Crystal	Space group	System	Theory	Remark	ΔE_sub [eV]
HfTi9Ge6	P312	Al substituting for Ge, 1 in 12	r2SCAN	-	1.07
Zr6MoAg	C2/m	lead-on-molybdenum substitution, sublattice concentration 1/4	HSE06	-	-1.09
La3InO6	Cmc21	arsenic-on-oxygen substitution (site 4 of 4), sublattice concentration 1/24	PBEsol	-	5.67
fluorite plutonium dioxide	-	fluorine-on-oxygen substitution, sublattice concentration 1/16	r2SCAN	doubtful: it includes the strain energy of another functional's geometry	-0.74
LaCu2GeSi	I4mm	Al substituting for Si, 1 in 5	optPBE-vdW	doubtful: it includes the strain energy of another functional's geometry	0.26
ordered VPtS1.5Se2.5	P1	chromium-on-vanadium substitution (next to 3 S and 3 Se), sublattice concentration 1/4	rVV10	-	0.54
CsK2YbP2O8	P-3m1	N substituting for O (site 1 of 2), 1 in 16	r2SCAN	-	5.59
HgZn5S4Te2	R3	antimony-on-sulfur substitution (site 1 of 2), sublattice concentration 1/8	LDA	doubtful: it includes the strain energy of another functional's geometry	2.40